rhombohedral Ni3CoMoSi7 (space group No. 160) by LDA -> density of states within about 0.4 eV of the Fermi level 0.444 states/eV per atom